Q: What does r²SCAN+rVV10 give for NiNb2Se5 (Cmcm, orthorhombic)?
A: The net spin moment is 0.00 μ_B/atom.

Task: estimate the r²SCANh result for BeHg7Cu16Ge8S32 (Cm, monoclinic).
Answer: net spin moment 0.00 μ_B/atom

Task: estimate the r²SCAN+rVV10 result for Hg4Cs3 (C2/m, monoclinic).
Answer: net spin moment 0.00 μ_B/atom

Q: What does r²SCANh give for wurtzite InAs (P63mc)?
A: The net spin moment is 0.00 μ_B/atom.

Q: What does DFT-PBEsol give for La3Sb2Te (Immm)?
A: The net spin moment is 0.00 μ_B/atom.

Q: What does r²SCAN+rVV10 give for shortite Na2Ca2C3O9?
A: The net spin moment is 0.00 μ_B/atom.

Task: estimate the DFT-r2SCAN result for ordered CdTe0.75Se0.25 (I-42m, tetragonal).
Answer: net spin moment 0.00 μ_B/atom

Task: estimate the DFT-r2SCAN result for Ca4ZnO5 (I4).
Answer: net spin moment 0.00 μ_B/atom

Q: What does DFT-r2SCAN give for Ga2ZnSc (P4/mmm, tetragonal)?
A: The net spin moment is 0.00 μ_B/atom.

Task: estimate the r²SCAN+rVV10 result for MgSb4Te7 (P-3m1, trigonal).
Answer: net spin moment 0.00 μ_B/atom

Task: estimate the DFT-r2SCAN result for BiPd2Ca2 (Fdd2, orthorhombic).
Answer: net spin moment 0.00 μ_B/atom

Task: estimate the r²SCAN+rVV10 result for CuGa5Te8 (C2).
Answer: net spin moment 0.00 μ_B/atom